Crystal & Symmetry & Functional & Shear modulus [GPa] & Young's modulus [GPa] \\
\hline
Ni$_2$BaSi$_2$ & Cmcm & r2SCAN meta-GGA & 41 & 102 \\
W$_{16}$PbSr$_7$O$_{48}$ & C2/m & r2SCAN+U & 39 & 104 \\